Rh (fcc) sigma-3 (112)[1-10] symmetric tilt grain boundary containing Pd (one solute atom per 0.71 nm²) was studied in r2SCAN (remark: not checked against measurements), where its E(solute at its as-cleaved free-surface site) − E(solute on a substitutional site in bulk Rh) equals -0.33 eV.